Computed values

Task: estimate the DFT (PBEsol) result for TlTe (I4/mcm, no. 140) (same cell size and shape as TlSe).
Answer: lowest zone-center optical phonon frequency (negative if imaginary) 21.59 cm⁻¹

Q: What does DFT (PBEsol) give for LaMgAl4 (F-43m, no. 216)?
A: The lowest zone-center optical phonon frequency (negative if imaginary) is 136.4 cm⁻¹.

Task: estimate the r2SCAN meta-GGA result for Rh2Cu7 (Fmmm, no. 69).
Answer: lowest zone-center optical phonon frequency (negative if imaginary) 123.8 cm⁻¹

Task: estimate the PET-OMat-S (machine-learned potential) result for In3Ga4N6As (Cm, no. 8).
Answer: lowest zone-center optical phonon frequency (negative if imaginary) 79.17 cm⁻¹

Task: estimate the PET-MAD-S 1.6 (machine-learned potential) result for ordered Mg0.5Zn0.5LaIn (Immm, no. 71).
Answer: lowest zone-center optical phonon frequency (negative if imaginary) -26.30 cm⁻¹

Q: What does DFT (PBEsol) give for CsKP3 (Fmmm, no. 69)?
A: The lowest zone-center optical phonon frequency (negative if imaginary) is -48.46 cm⁻¹.

Task: estimate the MACE-MPA-0 (machine-learned potential) result for TlGaO2 (Ima2, no. 46).
Answer: lowest zone-center optical phonon frequency (negative if imaginary) 45.99 cm⁻¹

Task: estimate the r2SCAN meta-GGA result for CrFe5Pt (R3m) (remark: doubtful).
Answer: lowest zone-center optical phonon frequency (negative if imaginary) 23.84 cm⁻¹

Q: What does DFT (PBEsol) give for CsCdCO3H (P-6m2)?
A: The lowest zone-center optical phonon frequency (negative if imaginary) is -256.9 cm⁻¹.

Task: estimate the DFT (PBEsol) result for Cr7Al (I4/mmm, no. 139).
Answer: lowest zone-center optical phonon frequency (negative if imaginary) 203.6 cm⁻¹

Task: estimate the DFT (PBEsol) result for NaBaVF6 (P312, no. 149).
Answer: lowest zone-center optical phonon frequency (negative if imaginary) 39.34 cm⁻¹

Task: estimate the MACE-MPA-0 (machine-learned potential) result for Fe2PtAu3Ir2 (Pmmm, no. 47).
Answer: lowest zone-center optical phonon frequency (negative if imaginary) 50.58 cm⁻¹

Task: estimate the DFT (PBEsol) result for Y2CoMoO6 (R-3, no. 148) (remark: not the ground state).
Answer: lowest zone-center optical phonon frequency (negative if imaginary) -92.84 cm⁻¹

Task: estimate the PET-MAD-S 1.6 (machine-learned potential) result for SrPtSn2 (Cmcm).
Answer: lowest zone-center optical phonon frequency (negative if imaginary) 14.60 cm⁻¹

Task: estimate the rigid-ion Morse (force field) result for BaMg3Ge8O20 (Pm, no. 6).
Answer: lowest zone-center optical phonon frequency (negative if imaginary) -70.65 cm⁻¹

Task: estimate the PET-OMAD-S (machine-learned potential) result for Ca3Mg3In2Ga (P-62m, no. 189).
Answer: lowest zone-center optical phonon frequency (negative if imaginary) 81.47 cm⁻¹